crystal  symmetry  system  method  remark  result
Nb4AlC2As  P-6m2  neutral missing niobium atom (v_Nb) (site 1 of 2), 32-atom cell  rev-vdW-DF2  -  N(E) within ~0.4 eV of EF 0.386 states/eV per atom
SrAuBi2 (100)  P4/nmm  7.1 Å film  DFT-PBEsol  -  E_surf 0.6 J m⁻²
CoAuSn4 (101)  P4/mmm  7.4 Å film  r2SCAN+rVV10  -  N(E) within ~0.2 eV of EF 0.494 states/eV per atom
BaSrO4  Pmmm  -  DFT (r2SCAN)  -  average volume per atom 17 Å³ per atom
Cr4GeSe8  R-3m  chromium-site lead (Pb_Cr) (site 2 of 2), 1 in 8  DFT (r2SCAN)  -  N(E) within ~0.4 eV of EF 0.459 states/eV per atom; spin polarization near the Fermi level 49.81 %; total spin magnetic moment of the cell 18.22 μ_B; largest local magnetic moment (spin contribution) 3.158 μ_B
Ca2Ir2GaAl  C2/c  -  r2SCAN+SOC  -  N(E) within ~0.4 eV of EF 0.392 states/eV per atom
ScAgSe2  P-3m1  -  DFT-PBEsol  -  average volume per atom 21 Å³ per atom
Cd3STe2 (11-20)  P3m1  4.4 Å film  hybrid DFT (HSE06)  -  ⟨dNN⟩ 2.615 Å; slab thickness d between the centres of the outermost atoms 3.005 Å; minimum atomic pair distance r_min 2.464 Å
YCuBi2 (100)  P4/nmm  4.5 Å film  DFT (r2SCAN)  doubtful: the gap is so narrow that the bands may be crossed or inverted  calculated energy gap 0.1 eV
Sr2Pd6Ga  C2/m  -  DFT (r2SCAN)  -  B0 98 GPa
LuCd8S9  R3m  far pair  MS1  doubtful: it includes the strain energy of another functional's geometry  energy of the pair relative to the two isolated defects 0.312 eV
Co3RhAs4S4  R3  -  DFT (r2SCAN)  -  E_onset (α = 10 μm⁻¹) 1.599 eV; reflectivity at 589 nm 51.45 %; n at 589 nm 5.183; k at 589 nm 2.114; n at 193 nm 1.336; k at 193 nm 2.126
HfRhSi  Pnma  -  DFT-PBEsol  -  N(E) within ~0.4 eV of EF 0.608 states/eV per atom
BaMgAl2Si (010)  Imm2  9.2 Å film  hybrid DFT (HSE06)  doubtful  N(E) within ~0.2 eV of EF 0.530 states/eV per atom
SrCaPtLi  Cm  -  hybrid DFT (HSE06)  -  calculated energy gap 0.0 eV
Cs4RhO4 (010)  C2/m  9.9 Å film  DFT (r2SCAN)  -  E_surf 0.5 J m⁻²
Al5PAsSb3  R3m  -  DFT-PBEsol  -  average volume per atom 26 Å³ per atom
keatite (SiO2)  P43212  Zn substituting for Si (site 1 of 2), 1 in 12  hybrid DFT (HSE06)  -  ΔE_sub 9.8 eV
CuInGa3 (010)  P21/m  7.8 Å film  DFT-PBEsol  -  E_surf 0.8 J m⁻²
Ta2CN (11-20)  P-6m2  5.9 Å film  hybrid DFT (HSE06)  doubtful: it includes the strain energy of another functional's geometry  E_surf 3.0 J m⁻²
InGaTe2  P3m1  indium-site thallium (Tl_In) (site 1 of 4), 25% Tl  HSE06+D3  doubtful: two programs disagree under rev-vdW-DF2  lattice constant c 35.40 Å
CaRhNiSi2  I-4m2  neutral oxygen at an interstitial site (O_i), 25-atom cell, from the pure elements  DFT (r2SCAN)  -  ΔEf -1.9 eV
Pb3SnO6  R-3  (11-20) surface, 11.9 Å film  DFT (LDA)  doubtful: it includes the strain energy of another functional's geometry  E_surf 0.9 J m⁻²
ferropseudobrookite (FeTi2O5)  -  neutral missing iron atom (v_Fe), 48-atom cell  PBEsol0  -  calculated width of the largest electronic gap close to EF 1.532 eV; calculated occupied-unoccupied gap 0.991 eV; total spin magnetic moment of the cell 22 μ_B; largest local magnetic moment (spin contribution) 3.870 μ_B